First-principles data

With HSE06, we obtain for thallium yttrium telluride (TlYTe4) in P4/nbm, No. 125 a theoretical least direct gap of 1.61 eV and a theoretical band gap with spin-orbit coupling of 0.45 eV.